* Cd3S2Se (C2/c, #15): r²SCAN mean atomic volume 21 Å³ per atom
* MoPd3 (I4/mmm, #139): SevenNet-0 (machine-learned potential) mean atomic volume 15 Å³ per atom
* MnNi2Zn (Fm-3m): CHGNet 0.3.0 (machine-learned potential) mean atomic volume 12 Å³ per atom
* Mg2Sc2Ag3 (R-3m, #166): PBEsol mean atomic volume 20 Å³ per atom
* ZrO2I2 (P-1, #2): HSE06+D3 mean atomic volume 28 Å³ per atom
* CoPt2Ni2Si4 (P3m1): r²SCAN mean atomic volume 14 Å³ per atom
* ordered Cd0.4Hg0.6S0.4Te0.6 (Cm, #8): Stillinger-Weber (force field) mean atomic volume 30 Å³ per atom
* B3InSb3As (Pmm2, #25): PBEsol mean atomic volume 20 Å³ per atom
* NbCr2Se6 (C2/m, #12): rev-vdW-DF2 mean atomic volume 21 Å³ per atom
* Ba4Mg5Y (P4/mmm, #123): PET-OMat-S (machine-learned potential) mean atomic volume 38 Å³ per atom
* Cu4La3SbO4S2Se2 (I4mm, #107): SevenNet-l3i5+D3(BJ) (machine-learned potential) mean atomic volume 17 Å³ per atom
* La2Pd2Zn (C2/m, #12): r²SCAN mean atomic volume 23 Å³ per atom